{"formula": "PuMnRbCl6", "sg": "P-31c, trigonal", "xc": "r²SCAN+U", "DOS-weighted average of E − E_VBM over occupied Pu 5f states [eV]": -0.55, "3p orbital population per Cl atom (occupied states)": 5.5, "DOS-weighted average of E − E_VBM over occupied Cl 3p states [eV]": -2.78}
{"formula": "NaLiIn2Te4", "sg": "I-4", "xc": "r²SCAN+rVV10", "average partial charge on sodium by Bader partitioning [e]": 0.83, "average partial charge on lithium by Bader partitioning [e]": 0.88, "average partial charge on indium by Bader partitioning [e]": 0.86, "average partial charge on tellurium by Bader partitioning [e]": -0.86}